When the reaction Hf(NMe2)4 → C8H23HfN4* + H* (by C-H scission; Hf(NMe2)4 = tetrakis(dimethylamido)hafnium) at a full inhibitor layer of diethyl disulfide (bound by Et2S2 → 2 C2H5S*; 2.5 per nm²), less one molecule per cell, on clean ruthenium (0001) surface (supercell area of 1.57 nm²) is calculated with r2SCAN+rVV10 (remark: not checked against measurements; an unconfirmed saddle), the transition-state energy (relative to the separated reactants) is -0.60 eV, the activation barrier (from the adsorbed state) is 0.82 eV and the shift of the transition-state energy by the inhibitor (inhibited less uninhibited surface, each at its best site) is 2.97 eV.

We ran optB88-vdW//r2SCAN+rVV10 on the reaction [C4H9S]* + Hf(MeCp)2Me(OMe) → Me* + [C4H9S]Hf(MeCp)2(OMe) (Hf(MeCp)2Me(OMe) = methoxo(methyl)bis(methylcyclopentadienyl)hafnium) at a full inhibitor layer of butanethiol (bound by BuSH → C4H9S* + ½ H2; 6.1 per nm²) on clean tungsten (110) surface (supercell area of 1.48 nm²) (remark: not checked against measurements; an inhibitor lifts off the surface, over an unknown barrier; from a constrained structure, not a true saddle) and found that its transition-state energy (relative to the separated reactants) is 8.28 eV and its activation barrier (from the adsorbed state) is 9.04 eV.

When the reaction Ru(EtCp)(dmpd) → C14H19Ru* + H* (by C-H scission; Ru(EtCp)(dmpd) = (2,4-dimethylpentadienyl)(ethylcyclopentadienyl)ruthenium) at a full inhibitor layer of aniline (bound by aniline → C6H6N* + ½ H2; 5.4 per nm²), less one molecule per cell, on clean copper (111) surface (supercell area of 1.48 nm²) is calculated with r2SCAN+rVV10 (remark: not checked against measurements; a structure isn't fully relaxed; a surface atom is drawn up, over an unknown barrier; from a constrained structure, not a true saddle), the transition-state energy (relative to the separated reactants) is 2.80 eV, the activation barrier (from the adsorbed state) is 3.41 eV and the shift of the transition-state energy by the inhibitor (inhibited less uninhibited surface, each at its best site) is 2.88 eV.

We ran ωB97M-V//r2SCAN+rVV10 on the reaction Mo(CO)6 → Mo(CO)5* + CO on amorphous HfO2 with a surface F density of 6.7 nm⁻² (supercell area of 1.19 nm²) (remark: r2SCAN+rVV10 missed its lab check on barriers; one patch of a glass that a learned potential made; the slab has a lower form) and found that its transition-state energy (relative to the separated reactants) is 0.53 eV.

We ran rev-vdW-DF2//r2SCAN+rVV10 on the reaction O-H* + HfCpCl3 → O-HfCl3* + CpH (HfCpCl3 = trichloro(cyclopentadienyl)hafnium) on disordered RuO2 layer on Ru(0001), with 3.8 OH per nm² (a model of ruthenium's native oxide) (1.57 nm² cell) (remark: r2SCAN+rVV10 missed its lab check on barriers; a structure isn't fully relaxed; its electronic state is in doubt; one patch of a glass that a learned potential made) and found that its transition-state energy (relative to the separated reactants) is -0.55 eV.

We ran rev-vdW-DF2//r2SCAN+rVV10 on the reaction MoO2Br* + H2 → MoHO2* + HBr on TiN(111) with the next layer's N sites all occupied by O, H on one in three O, and the product of MoO2Br2 reacting at O-H* to give O-MoO2Br* and HBr (supercell area of 0.93 nm²) (remark: not checked against measurements; a lower path may exist; a structure isn't fully relaxed) and found that its transition-state energy (relative to the separated reactants) is 1.64 eV.

We ran rev-vdW-DF2//r2SCAN+rVV10 on the reaction [C6H6N]H* + Ru(EtCp)2 → [C6H6N]Ru(EtCp)* + EtCpH (Ru(EtCp)2 = bis(ethylcyclopentadienyl)ruthenium) at a full inhibitor layer of aniline (bound by aniline → aniline*; 0.9 per nm²) on amorphous Al2O3 with a surface F density of 7.2 nm⁻² (supercell area of 1.11 nm²) (remark: not checked against measurements; an unconfirmed saddle; one patch of a glass that a learned potential made; the slab has a lower form) and found that its transition-state energy (relative to the separated reactants) is 1.11 eV and its activation barrier (from the adsorbed state) is 1.89 eV.

When the reaction F* + Hf(MeCp)2Me(OMe) → OMe* + Hf(MeCp)2MeF (Hf(MeCp)2Me(OMe) = methoxo(methyl)bis(methylcyclopentadienyl)hafnium) on amorphous SiO2 with a surface F density of 4.1 nm⁻² (supercell area of 1.45 nm²) is calculated with optB88-vdW//r2SCAN+rVV10 (remark: r2SCAN+rVV10 missed its lab check on barriers; a higher saddle may lie on the way; an unconfirmed saddle; one patch of a glass that a learned potential made; the slab has a lower form), the transition-state energy (relative to the separated reactants) is -0.40 eV.